DFT-LDA gives IrCoGeSi (space group P2₁) a D(E) averaged from about 0.2 eV below to about 0.2 eV above E_F of 0.344 states/eV per atom. r2SCAN meta-GGA predicts that CuAlTe₂ (space group R3̄m) has a D(E) averaged from about 0.2 eV below to about 0.2 eV above E_F of 0.396 states/eV per atom and a mean magnitude of the group velocity on the Fermi surface of 5.706 10⁵ m/s. DFT-LDA gives CaF2-type NiSi₂(111) surface (6.2 Å slab) a D(E) averaged from about 0.2 eV below to about 0.2 eV above E_F of 0.438 states/eV per atom. DFT (PBEsol) gives the (11-20) surface of FeCo2Ni4 (space group R-3m) (3.7 Å film) a D(E) averaged from about 0.2 eV below to about 0.2 eV above E_F of 1.377 states/eV per atom, a DOS spin polarization near E_F of -72.17 % and a largest on-site spin moment of 2.825 μB. r2SCAN+D3(BJ) gives a film with its surfaces parallel to the (101̄0) planes of ScCuSi (thickness ≈ 11 Å, indices referred to the ordered cell, Mg substituted for the outermost Sc) a D(E) averaged from about 0.2 eV below to about 0.2 eV above E_F of 0.407 states/eV per atom. RPBE gives hcp Ru (space group P63/mmc) a D(E) averaged from about 0.2 eV below to about 0.2 eV above E_F of 0.818 states/eV per atom and a mean magnitude of the group velocity on the Fermi surface of 6.680 10⁵ m/s. DFT (PBE) gives a film with its surfaces parallel to the (0001) planes of Cu₃Sn (~8 Å thick, outermost Sn replaced by Rh) (remark: doubtful) a D(E) averaged from about 0.2 eV below to about 0.2 eV above E_F of 0.346 states/eV per atom. DFT (PBE) gives HfVN₂(001) surface (space group Pmmn) (10.2 Å slab) a D(E) averaged from about 0.2 eV below to about 0.2 eV above E_F of 0.529 states/eV per atom. DFT (PBEsol) gives AgAl(112̄0) surface (space group R3̄m) (4.4 Å slab) a D(E) averaged from about 0.2 eV below to about 0.2 eV above E_F of 0.678 states/eV per atom. DFT (PBE) gives fcc Cu a D(E) averaged from about 0.2 eV below to about 0.2 eV above E_F of 0.300 states/eV per atom and a mean magnitude of the group velocity on the Fermi surface of 10.87 10⁵ m/s. DFT (PBE) predicts that a film with its surfaces parallel to the (110) planes of NiPt (parent-cubic {100} orientation, thickness of about 12 Å, with replacement of the outermost platinum by iron) has a D(E) averaged from about 0.2 eV below to about 0.2 eV above E_F of 1.267 states/eV per atom, a DOS spin polarization near E_F of -61.10 % and a largest on-site spin moment of 3.130 μB. DFT-LDA gives the (001) surface of Hf2Au (space group I4/mmm) (17.6 Å film) a D(E) averaged from about 0.2 eV below to about 0.2 eV above E_F of 1.125 states/eV per atom. DFT (PBE) predicts that the (110) surface of TiNbRu2 (space group P4/mmm) (6.5 Å film) (remark: doubtful) has a D(E) averaged from about 0.2 eV below to about 0.2 eV above E_F of 0.768 states/eV per atom. optB88-vdW gives TiTaC₂(110) surface (space group P4/mmm) (13.3 Å slab) a D(E) averaged from about 0.2 eV below to about 0.2 eV above E_F of 0.314 states/eV per atom. DFT (PBEsol) predicts that gamma-MoC(112̄0) surface (7.2 Å slab) has a D(E) averaged from about 0.2 eV below to about 0.2 eV above E_F of 0.455 states/eV per atom. PW91 gives the (110) surface of CoRuAl2 (space group P4/mmm) (10.3 Å film) a D(E) averaged from about 0.2 eV below to about 0.2 eV above E_F of 0.791 states/eV per atom. r2SCAN+rVV10 predicts that MoPt2-type VPt2 (space group Immm) has a D(E) averaged from about 0.2 eV below to about 0.2 eV above E_F of 0.664 states/eV per atom and a mean magnitude of the group velocity on the Fermi surface of 4.821 10⁵ m/s. DFT (PBE) gives the (100) surface of HfTiCSi (space group Pmn21) (6.1 Å film) a D(E) averaged from about 0.2 eV below to about 0.2 eV above E_F of 0.842 states/eV per atom. DFT-LDA predicts that Nb₂AsP(010) surface (space group Imm2) (6.8 Å slab) has a D(E) averaged from about 0.2 eV below to about 0.2 eV above E_F of 0.595 states/eV per atom. LDA (VWN)+SOC gives HgAg₃(111) surface (space group Pm3̄m) (4.7 Å slab) a D(E) averaged from about 0.2 eV below to about 0.2 eV above E_F of 0.390 states/eV per atom. DFT (PBE) predicts that RuCoSi2 (space group P21) has a D(E) averaged from about 0.2 eV below to about 0.2 eV above E_F of 0.378 states/eV per atom, a DOS spin polarization near E_F of -16.40 % and a largest on-site spin moment of 0.706 μB. r2SCAN+SOC predicts that Pd(111) surface (space group Fm3̄m) (13.4 Å slab) has a D(E) averaged from about 0.2 eV below to about 0.2 eV above E_F of 2.011 states/eV per atom. DFT-LDA predicts that L10 NiZn(110) surface (space group P4/mmm) (11.5 Å slab) has a D(E) averaged from about 0.2 eV below to about 0.2 eV above E_F of 0.502 states/eV per atom. DFT (PBEsol) predicts that CoCuAl(110) surface (space group I4mm) (10.0 Å slab) has a D(E) averaged from about 0.2 eV below to about 0.2 eV above E_F of 0.754 states/eV per atom. PW91 predicts that a film with its surfaces parallel to the (001) planes of YNi (~11 Å thick, outermost Ni replaced by Al) has a D(E) averaged from about 0.2 eV below to about 0.2 eV above E_F of 0.993 states/eV per atom. DFT (PBE) gives Ta₂NbGe₃Si₃(001) surface (space group C2) (13.3 Å slab) a D(E) averaged from about 0.2 eV below to about 0.2 eV above E_F of 0.505 states/eV per atom. DFT (PBEsol) predicts that SrLa(112̄0) surface (space group P6̄m2) (3.9 Å slab) has a D(E) averaged from about 0.2 eV below to about 0.2 eV above E_F of 2.361 states/eV per atom. DFT-LDA gives beta1-Cu₃Al(110) surface (8.3 Å slab) a D(E) averaged from about 0.2 eV below to about 0.2 eV above E_F of 0.341 states/eV per atom. r2SCAN meta-GGA predicts that PtSTe(112̄0) surface (space group P3m1) (5.8 Å slab) (remark: doubtful) has a D(E) averaged from about 0.2 eV below to about 0.2 eV above E_F of 0.310 states/eV per atom. DFT (PBEsol) gives Fe₂Co₂PtNi(010) surface (space group Amm2) (5.5 Å slab) a D(E) averaged from about 0.2 eV below to about 0.2 eV above E_F of 1.127 states/eV per atom, a DOS spin polarization near E_F of -69.83 % and a largest on-site spin moment of 2.978 μB. DFT (PBEsol) gives the (010) surface of NbWMo2 (space group Cmmm) (6.7 Å film) a D(E) averaged from about 0.2 eV below to about 0.2 eV above E_F of 0.990 states/eV per atom. rSCAN predicts that the (110) surface of VAu4 (space group I4/m) (13.8 Å film) has a D(E) averaged from about 0.2 eV below to about 0.2 eV above E_F of 0.471 states/eV per atom, a DOS spin polarization near E_F of 36.37 % and a largest on-site spin moment of 2.292 μB.